monoclinic HfO2 [P21/c], Nb on Hf's site next to interstitial N, charge -1, spin 1/2, about C1 symmetry, nucleus: O with 3 Hf at 2.14 to 2.24 Å and 1 Nb at 2.23 Å, 2.23 Å from the atom with the most spin; r2SCAN on HSE06 geometries (remark: this charge is never the stable one); CQ(¹⁷O) -0.95 MHz; N↑ − N↓ in the atom's Voronoi cell 0.040 electrons
β-gallium oxide, In_Ga–S_O, charge +1, spin 1/2, on the O site with 3 Ga at a mean 1.91 Å and the Ga site with 6 O at a mean 2.00 Å, about C1 symmetry, nucleus: O with 3 Ga at 1.89 to 2.09 Å, 2.39 Å from the atom with the most spin; hybrid DFT (HSE06) (remark: this charge is never the stable one; the sign means little, as η is near 1); CQ(¹⁷O) 4.45 MHz; asymmetry parameter η 0.91
α-alumina, C_Al–Zr_Al, charge +1, spin 1/2, about C3 symmetry, nucleus: O with 2 Al at 1.77 to 1.80 Å and 1 Zr at 2.00 Å, 2.66 Å from the atom with the most spin, mean of 3 alike; r2SCAN on HSE06 geometries (remark: this charge is never the stable one); CQ(¹⁷O) -2.93 MHz; N↑ − N↓ in the atom's Voronoi cell 0.021 electrons
cubic Y2O3 [Ia-3], N on O's site next to a vacancy of O, charge +2, spin 1/2, about C1 symmetry, nucleus: O with 4 Y at 2.24 to 2.34 Å, 2.89 Å from the atom with the most spin; r2SCAN on HSE06 geometries; CQ(¹⁷O) 0.94 MHz; N↑ − N↓ in the atom's Voronoi cell 0.040 electrons
bixbyite In2O3 [Ia-3], Ga on In's site next to interstitial F, charge 0, spin 1/2, on the In site with 6 O at a mean 2.18 Å, about C1 symmetry, nucleus: O with 1 Ga at 2.12 Å and 3 In at 2.16 to 2.21 Å, 2.49 Å from the atom with the most spin; r2SCAN on HSE06 geometries; CQ(¹⁷O) -1.05 MHz; N↑ − N↓ in the atom's Voronoi cell 0.130 electrons
m-zirconia, C_O–F_O, charge 0, spin 1/2, on the O site with 4 Zr at a mean 2.21 Å and the O site with 3 Zr at a mean 2.09 Å, about C1 symmetry, nucleus: O with 4 Zr at 2.14 to 2.30 Å, 2.75 Å from the atom with the most spin; DD-PBE0 on HSE06 geometries (remark: this charge is never the stable one; the sign means little, as η is near 1); CQ(¹⁷O) -0.65 MHz
hexagonal La2O3 [P-3m1], Y on La's site, charge +1, spin 1/2, about C1 symmetry, nucleus: O with 1 Y at 2.26 Å and 3 La at 2.38 to 2.49 Å, 3.01 Å from the atom with the most spin; r2SCAN on HSE06 geometries; CQ(¹⁷O) -1.29 MHz; N↑ − N↓ in the atom's Voronoi cell 0.051 electrons
MgO [Fm-3m], Nb on Mg's site, charge +2, spin 1/2, about D4h symmetry, nucleus: O with 1 Nb at 2.00 Å and 5 Mg at 2.18 to 2.27 Å, 2.0 Å from the atom with the most spin, mean of 2 alike; r2SCAN on HSE06 geometries; CQ(¹⁷O) 0.53 MHz; N↑ − N↓ in the atom's Voronoi cell -0.005 electrons
zircon-type ZrSiO4, Vac_O–H_i, charge 0, spin 1/2, about Cs symmetry, nucleus: O with 1 Si at 1.62 Å and 2 Zr at 2.12 to 2.25 Å, 4.42 Å from the atom with the most spin, mean of 2 alike; DD-PBE0 on HSE06 geometries (remark: this charge is never the stable one; the sign means little, as η is near 1); CQ(¹⁷O) 2.49 MHz
HfZrO4 (HZO) [No. 7], Al_Hf–N_O, polar orthorhombic phase, Hf and Zr in alternate (001) planes, charge +3, spin 1/2, on the O site with 2 Hf and 1 Zr at a mean 2.11 Å, about C1 symmetry, nucleus: O with 1 N at 1.34 Å and 2 Zr at 2.22 to 2.32 Å, 1.34 Å from the atom with the most spin; r2SCAN on HSE06 geometries; CQ(¹⁷O) -12.8 MHz; N↑ − N↓ in the atom's Voronoi cell 0.126 electrons
alpha-quartz silica, S_O–Vac_Si, charge -1, spin 1/2, about C1 symmetry, nucleus: O with 2 Si at 1.61 to 1.80 Å, part of the defect, 2.74 Å from the atom with the most spin; r2SCAN on HSE06 geometries (remark: this charge is never the stable one); CQ(¹⁷O) -6.47 MHz; N↑ − N↓ in the atom's Voronoi cell 0.002 electrons
wurtzite ZnO [P63mc], Li on Zn's site next to a vacancy of Zn, charge -1, spin 1, about C1 symmetry, nucleus: O with 3 Zn at 2.00 to 2.02 Å, 3.68 Å from the atom with the most spin; r2SCAN on HSE06 geometries; CQ(¹⁷O) -6.26 MHz; N↑ − N↓ in the atom's Voronoi cell 0.538 electrons
HfSiO4 (hafnium silicate) [No. 141], Ni_Hf defect, charge -2, spin 1, about C2v symmetry, nucleus: O with 1 Si at 1.61 Å, 1 Hf at 2.16 Å and 1 Ni at 2.20 Å, 2.2 Å from the atom with the most spin, mean of 2 alike; hybrid DFT (HSE06) (remark: the sign means little, as η is near 1); CQ(¹⁷O) -2.83 MHz; asymmetry parameter η 0.97
rutile germanium dioxide, Cd_Ge defect, charge 0, spin 1, about D2h symmetry, nucleus: O with 3 Ge at 1.87 to 1.91 Å, 4.44 Å from the atom with the most spin, mean of 8 alike; r2SCAN on HSE06 geometries; CQ(¹⁷O) 7.57 MHz; N↑ − N↓ in the atom's Voronoi cell 0.024 electrons